r2SCAN gives Tm(SO4)(OH) (space group P21/c, #14) (remark: 4f levels left out) a theoretical direct band gap of 6.54 eV.
HSE06 predicts that As2OS2 (space group P1, #1) has a theoretical direct band gap of 1.99 eV and a theoretical band-gap energy (incl. SOC) of 1.81 eV.
HSE06 gives Rb3SiTe3 (space group C2/m, #12) a theoretical direct band gap of 2.83 eV, a theoretical band-gap energy (incl. SOC) of 2.48 eV and a theoretical direct gap E_g,dir with spin-orbit coupling included of 2.68 eV.
HSE06 predicts that Mg4Mo2O9 (space group C2/c, #15) has a theoretical direct band gap of 1.91 eV.